Simulation summary

At the HSE level, a Si$_{\mathrm{Al}}$ center in Al$_3$YN$_4$ (Cm) (an ordered alloy, on the 2a site with 4 N neighbours at a mean 1.96 Å, with the pure elements as reservoirs) (remark: not checked against measurements) shows a formation energy with Fermi level in mid gap of 0.25 eV, a most stable charge with Fermi level in mid gap of 1 e, a formation energy with Fermi level at valence band top (charge +1) of -1.62 eV and a formation energy with Fermi level at valence band top (charge -1) of 5.60 eV.
According to HSE, interstitial As in zinc-blende BP (F-43m) (with the pure elements as reservoirs) (remark: a lower state may be missing; not converged with the cell's size; not checked against measurements) has a formation energy with Fermi level in mid gap of 9.30 eV, a most stable charge with Fermi level in mid gap of 0.00 e, a formation energy with Fermi level at valence band top (charge +1) of 8.65 eV, a formation energy with Fermi level at valence band top (charge 0) of 9.30 eV and a formation energy with Fermi level at valence band top (charge -1) of 10.47 eV.